Q: What does r²SCAN give for Lu2Ti4O11 [C2/c]?
A: The highest polar longitudinal optical phonon frequency is 820 1/cm.

Q: What does HSE06 + SOC give for tetragonal CuBaTeF [P4/nmm]?
A: The undoped electrical conductivity over relaxation time along the a axis at 900 K is 0.00018 ×10¹⁸ per Ω m s and the ratio of c-axis electrical conductivity to relaxation time at 900 K without doping is 2.1e-05 ×10¹⁸ per Ω m s.